Simulation summary

r2SCAN+rVV10 predicts that the etch step F2(g) → F (on a further Si and a further Si) + F (on a further Si), with the surface's Si-Si parted (the first reaction of F2 near the Si-Si back bond of (*Si)SiF3; once the site has reacted with 2 F2; Ge in place of one of the site's Si neighbours) on Si(100)-(2×1), with one F on each dimer atom (1.18 nm² cell) has a zero-point correction to the adsorption energy before reaction of 0.02 eV.